r²SCAN gives Cu diffusing interstitially in tetragonal MoSi<sub>2</sub> (#139) a magnetic moment of Cu (at the transition state) of 0.0 μB, a relaxation volume (at the transition state) of 20.4 Å³, a shortest Cu-Si distance (at the transition state) of 1.97 Å and a shortest Cu-Mo distance (at the transition state) of 2.23 Å.

r²SCAN gives Cu on Ru's site at the top of the slip by [001] on (110) in RuAl (Pm-3m) (remark: this method probably overstates the magnetism) a magnetic moment of Cu (on the site nearest the fault plane) of 0.00 μB and a magnetic moment of Cu (far from the fault) of 0.00 μB.

r²SCAN predicts that Cu on Zn's site at the inversion domain boundary of the type IDB* on (10-10) in ZnO (P63mc) (charge -1) (remark: the charge may not stay on the guest) has a magnetic moment of Cu (far from the fault) of 0.29 μB.